First-principles data

When B(ads) on Rh(111) is calculated with RPBE//rev-vdW-DF2 (remark: the same calculation in rev-vdW-DF2 missed its lab check), the formation energy relative to BH3(g) and H2(g) is -0.96 eV.

We ran PBEsol ΔSCF on r2SCAN+rVV10 geometries on a surface Ga atom (bonded to 4 O, and to N of the adsorbate; 1.0 Å below the adsorbate-free surface's top heavy atom) beside the adsorbed product of the step O-H* + Hf(NMe2)4 → O-Hf(NMe2)3* + HNMe2 on InGaZnO4 (amorphous, 6.9 surface OH per nm²) (at a coverage of 0.86/nm²) (remark: its lab check passed, but had no case like this; one small patch, and a learned potential made the glass; the surface is metastable, as it has a lower form; its calibration, in a metal, may not carry over; the product may have lower forms) and found that its Ga 2p3/2 binding energy (referenced to the vacuum level of the adsorbate-free surface, calibrated to one measured line) is 1121.64 eV.

We ran r2SCAN+rVV10 on the reaction C2H5S* → C2H4 + SH* at a full inhibitor layer of ethanethiol (bound by EtSH → C2H5S* + ½ H2; 6.1 per nm²) on bare (110) face of tungsten (1.48 nm² supercell) (remark: this method missed its lab check on layers' densities and losses) and found that its reaction energy with products at infinite separation is 1.35 eV.

We ran r2SCAN+rVV10 on ZrO2 (monoclinic, P21/c) (on a (001) polar-phase template at -3% epitaxial strain, each phase in its own minimum-energy orientation) and found that its ECN of Zr is 6.6, its d_mean(Zr), bond length is 2.115 Å, its ECN of O is 3.4 and its d_mean(O), bond length is 2.114 Å.

When off-center N on Al's site in Ru2Al3 (I4/mmm) (the 4e Al site) is calculated with r²SCAN, the relaxation volume V_rel calculated with a supercell of 245 lattice sites is -2.5 Å^3, the d_min(defect–Al) is 1.96 Å, the off-center displacement of the N defect atom is 1.06 Å and the Bader net charge of the nitrogen atom forming the defect is -1.34 e.

We ran LAK on r2SCAN geometries on an In atom (bonded to 5 O at 2.03 to 2.19 Å) in amorphous In-Ga-Zn oxide (In:Ga:Zn = 10:1:1) (defect-free, quenched sample 2) (remark: such values missed their lab check, which had only other elements; a learned potential made the glass) and found that its C_Q(¹¹⁵In) is 366 MHz.

We ran HSE06 on V_O + H near the interface of a-SiO2 on a-InGaZnO4 (at a depth of 0.7 Å in amorphous InGaZnO4 from interface 2) (remark: one site in one model; a lower structure may be missing; the passivant doesn't stay bonded at the defect; includes a wider rearrangement of the stack; its depth differs with its charge; not checked against measurements) and found that its binding energy of H relative to a free H atom (positive if bound), Fermi level at the VBM of amorphous InGaZnO4 is 5.36 eV, its detachment energy of hydrogen as a free atom when the Fermi level lies at midgap of amorphous InGaZnO4 is 4.05 eV and its Eb(H) at EF = EC of a-InGaZnO4 (vs. free H atom, Eb > 0 means bound) is 2.74 eV.

When electron-impact ion-pair formation from gas-phase AsBr3 giving AsBr2⁺ and Br⁻ is calculated with PBE0-D3(BJ)//ωB97X-D3(BJ) (remark: not checked against measurements), the thermochemical onset at 0 K is 7.72 eV.

When the Sr3Ti2O7 member of the Ruddlesden-Popper homologous series ((001) film at +3% biaxial strain, space group Cmc21, the ideal Ruddlesden-Popper cell's axes a ≤ b, single domain at 0 K and fixed strain) is calculated with r2SCAN+rVV10 with PBEsol's Born charges and ε∞ (remark: this method missed its lab check; the cell is polar, so this may be a frozen ferroelectric's response), the through-thickness large-signal dielectric constant κ for a ±1 MV/cm field swing is 21.5, the out-of-plane polarization change ΔP⊥ under an applied field of 1 MV/cm is 1.82 μC cm⁻² and the dielectric energy storage density under a field of 1 MV/cm perpendicular to the film is 0.91 J/cm³.

When a Ga atom (bonded to 4 O; 3.94 Å from the defect) at an O vacancy holding one H (charge +1; as H on metal; the missing O was bonded to 1 In and 2 Ga; nearest metals Ga at 1.8 Å, In at 2.3 Å, Ga at 2.7 Å, In at 3.6 Å and In at 3.6 Å) in amorphous mixed oxide of indium, gallium and zinc in the atomic proportions 4:1:1 is calculated with LAK on r2SCAN geometries (remark: such values missed their lab check; a learned potential made the glass), the ⁷¹Ga quadrupolar coupling constant C_Q is 22.1 MHz.

When N2 as a molecular interstitial in an amorphous oxide with cation composition In:Zn = 2:1 (site: beside a void, form at q = 0: N2 molecule, metal bonds: none on either N, EC − EF = 0 eV, reference: N2(g)) is calculated with HISS (remark: a learned potential made the glass; not checked against measurements; without dispersion; one site in one model; includes a lasting rearrangement of the glass), the formation energy in charge state 0 is 1.84 eV.

When the gas-phase dissociation GeMe2F2 → GeMeF2 + CH3 is calculated with CCSD(T)//ωB97X-D3(BJ) (remark: not checked against measurements), the bond cleavage energy at 0 K is 3.58 eV.

We ran ωB97M-V/SMD//B3LYP-D4 on H3O⁺-assisted B–O bond scission by aqueous H3PO4 in the B(OH)2–OSi(OH)3 cluster model of borosilicate glass (3 more waters included explicitly, 1 mol dm⁻³ etchant with its components already associated, proceeds associatively) (remark: this method missed its lab check) and found that its Gibbs free energy of activation ΔG‡ at 25 °C for the greatest climb from the reactants or any previously reached minimum is 54.9 kJ/mol and its log10(k_Eyring/s⁻¹) per bond at 25 °C with 1 mol/L pre-associated etchant is 3.2.

We ran ωB97M-V//r2SCAN+rVV10 on AlCl3 adsorbed on bare α-quartz SiO2(0001), closed by siloxane bridges (coverage 0.70 per nm², intact) (remark: not checked against measurements; counts from the monomer, though the vapour can be largely dimers) and found that its energy of adsorption, negative when adsorption is favorable is -0.79 eV.

We ran rev-vdW-DF2 on 1T-SnS2 (monolayer, free-standing), defect: Sn adatom (remark: depends on the cell's size; not checked against measurements) and found that its binding energy of the free neutral atom to the sheet (positive if bound) is 3.09 eV.

We ran detailed balance with unit sticking on rev-vdW-DF2 on HiPr-amd adsorbed on Co/Si-terminated CoSi2(110) (HiPr-amd: N,N'-diisopropylacetamidine) (remark: this method missed its lab check on binding energies) and found that its log10 k_des(200 °C) in s⁻¹ is 2.6, its log10 k_des(300 °C) in s⁻¹ is 5.7 and its log10 k_des(400 °C) in s⁻¹ is 7.8.

When the etch step (*Ge)2(*SiCl)GeCl + HCl(g) → (*Ge)(*SiCl)GeCl2 + *GeH (HCl breaking the Ge-Ge back bond) on Si0.5Ge0.5(100)-(2×1), with one Cl on each dimer atom (at the Ge that starts bonded to Cl at 2.16, Ge at 2.44, Ge at 2.45 and Si at 2.47 Å, whose 2.45 Å bond breaks, 1.22 nm² cell) is calculated with RPBE//r2SCAN+rVV10 (remark: r2SCAN+rVV10 missed its lab check on barriers; a lower path may exist; one random arrangement of the alloy), the barrier height ΔE‡ above the adsorbed pre-reaction complex is 2.15 eV, the saddle-point energy relative to the separated-reactant asymptote is 2.21 eV, the reverse barrier height is 1.17 eV and the overall activation energy (maximum energy increase from any state to any subsequent state) is 2.21 eV.

We ran HSE06 (partly with r2SCAN force constants) + T-matrix and Boltzmann transport on H on O's site in bixbyite In2O3 (Ia-3) (charge +1, no free-carrier scattering, 1e20 defects/cm³) (remark: the same calculation in r2SCAN missed its lab check on dopants that give free carriers; the defect's scattering is probably a little low; rough, as an atom is too loosely held to be harmonic) and found that its mean phonon scattering rate at 0.5 THz due solely to defect-induced IFC changes is 0.10 ns⁻¹, its mean phonon scattering rate at 1 THz due solely to defect-induced IFC changes is 2.3 ns⁻¹, its mean phonon scattering rate at 1.5 THz due solely to defect-induced IFC changes is 29 ns⁻¹, its mean phonon scattering rate at 2 THz due solely to defect-induced IFC changes is 90 ns⁻¹, its mean phonon scattering rate at 3 THz due solely to defect-induced IFC changes is 50 ns⁻¹ and its mean phonon scattering rate at 4 THz due solely to defect-induced IFC changes is 56 ns⁻¹.

We ran LAK on r2SCAN geometries on an O atom (bonded to 2 In and 1 Ga; 3.17 Å from the defect) at interstitial H (charge -1; as a hydroxyl; nearest metals Zn at 2.4 Å, Zn at 2.5 Å, Zn at 2.8 Å, In at 2.9 Å and Ga at 2.9 Å) in amorphous mixed oxide of indium, gallium and zinc in the atomic proportions 1:3:2 (remark: such values missed their lab check; a learned potential made the glass; metals trap two of the electrons, and in HSE06 such forms are almost never as stable as charge +1) and found that its NQCC C_Q for ¹⁷O is 3.89 MHz.

When the reaction SiHBr2(g) + e⁻ → SiHBr(g) + Br⁻(g) is calculated with ωB97M-V//ωB97X-D3(BJ) (remark: not checked against measurements), the thermochemical onset at 0 K is -0.76 eV.

We ran r2SCAN ΔSCF on r2SCAN+rVV10 geometries on a C atom (bonded to H, C and 2 Co) of intact adsorbed dicobalt hexacarbonyl tert-butylacetylene on bare RuAl(110) (coverage 1.00 per nm²) (remark: not checked against measurements; at best metastable, as a reacted form is lower) and found that its core-level C 1s binding-energy shift (relative to C bonded to H, C and 2 Co in gaseous CCTBA, after adding the adsorbate-free surface's work function) is -1.99 eV, its initial-state part of the C 1s shift (relative to C bonded to H, C and 2 Co in gaseous CCTBA, after adding the adsorbate-free surface's work function) is -0.16 eV and its final-state (screening) part of the C 1s shift (relative to C bonded to H, C and 2 Co in gaseous CCTBA, after adding the adsorbate-free surface's work function) is -1.83 eV.

When a free-standing (111) film of 4 cation layers cut from rhombohedral (R3) HfO2 (indexed on a 5.1 × 5.1 × 5.1 Å cell, bare, faces named by its polarization as cut) is calculated with PBEsol on r2SCAN+rVV10 geometries (remark: not checked against measurements), the parent bulk phase energy with the monoclinic (P21/c) bulk set to zero is 192.5 meV per cation.

When a Zn atom (bonded to 4 O; 3.81 Å from the defect) at an O vacancy holding two H (charge 0; as two H on metals; the missing O was bonded to 2 In and 2 Zn; nearest metals Zn at 1.9 Å, Zn at 2.3 Å, In at 2.4 Å, In at 2.6 Å and Zn at 2.7 Å) in amorphous In-Zn mixed oxide with a molar In-to-Zn ratio of 1:3 is calculated with r²SCAN (remark: such values missed their lab check; a learned potential made the glass; includes a lasting rearrangement of the glass), the ⁶⁷Zn quadrupolar coupling constant C_Q is 25.1 MHz and the quadrupole asymmetry parameter η is 0.60.

When the Si(GeH3)3-H + HO2⁻ reaction (Si-H oxidation in water, cluster model of SiGe) (with 3 extra water molecules treated explicitly, 1 mol L⁻¹ etchant, oxidation via a multistep mechanism) is calculated with PBE0-D3(BJ)/SMD//B3LYP-D4 (remark: this method missed its lab check; the change with temperature is unreliable), the log₁₀(k_TST/s⁻¹) per bond (80 °C, [etchant] = 1 M) is -0.3.

When gaseous Bi(OtBu) (name: (tert-butoxo)bismuth) is calculated with binary-encounter-Bethe (BEB) theory on Hartree-Fock orbitals with an ωB97M-V threshold (remark: not checked against measurements), the total electron-impact ionization cross section at 50 eV is 15.9 Å², the total electron-impact ionization cross section at 70 eV is 16.7 Å², the total electron-impact ionization cross section at 100 eV is 16.1 Å², the total electron-impact ionization cross section at 200 eV is 12.6 Å², the total electron-impact ionization cross section at 500 eV is 7.30 Å² and the total electron-impact ionization cross section at 1000 eV is 4.40 Å².

We ran HISS on Hg on Ga's site in β-Ga2O3 (C2/m) (on the Ga site with 6 O neighbours at a mean 2.00 Å, net spin 2 μB at charge +1 and 1 μB at charge 0) and found that its ΔQ (+1/0) is 2.13 amu^½ Å and its ΔR_max between charge states +1 and 0 is 0.20 Å.

When a layer of adsorbed CH3O on silicon-terminated Mo5Si3 (110) (surface cell area 1.01 nm²) is calculated with r2SCAN+rVV10//rev-vdW-DF2 (remark: not checked against measurements; the surface itself rearranges; may be far too high, as forms that rebuild the surface were set aside), the average formation energy ΔE_form per adsorbed species at 12.9 adsorbates/nm², with gaseous CH4, H2O and H2 as references is 0.98 eV.

When a single gas-phase pair of neutral Na and Sc atoms (lowest state found, impact parameter b = 0, vs. Ecm) is calculated with scalar-relativistic CCSD(T) (remark: not checked against measurements), the turning-point distance for a collision energy of 1000 eV is 0.4089 Å and the turning-point distance for a collision energy of 3000 eV is 0.2504 Å.

When Nb2CAs MAX phase (relaxed using the r2SCAN functional) is calculated with r2SCAN + Boltzmann transport with a constant mean free path (remark: this method missed its lab check), the nH(295 K) from the magnitude of the mean Hall coefficient is 6.88 ×10²² cm⁻³ and the μH/λ at 295 K (mean free path λ in nm) is 0.716 cm²/(V s).

When polar orthorhombic (Pca21) HfO2 with Er on 12.5% of the cation sites and compensating vacancies on 3.12% of the O sites (stress-free, one quasi-random Hf28Er4O62 cell, uniform polarization reversal through the tetragonal structure) is calculated with HSE06 on r2SCAN+rVV10 geometries (remark: 4f levels left out), the calculated bandgap (at the transition state) is 5.64 eV.

We ran r2SCAN+rVV10 on rescaled r2SCAN geometries on N bound to a monovacancy in V (Im-3m) (vacancies in thermal equilibrium, NH3 and H2 partial pressures of 1 bar each, neglecting compound formation) (remark: not checked against measurements; run without spin, though r2SCAN would give the crystal moments; a site further from the vacancy may bind it more; beyond the dilute limit, so only a formal value) and found that its log₁₀ solubility of N (N/host atomic ratio) at 100 °C is 0.6, its log₁₀ solubility of N (N/host atomic ratio) at 400 °C is 1.2 and its log₁₀ solubility of N (N/host atomic ratio) at 800 °C is 1.7.

When grain-boundary self-diffusion of Ag along the Σ5 (210)[001] STGB in fcc Ag is calculated with RPBE (remark: the same calculation in r2SCAN missed its lab check), the Ag vacancy formation energy is 0.16 eV and the self-interstitial formation energy in Ag is 0.28 eV.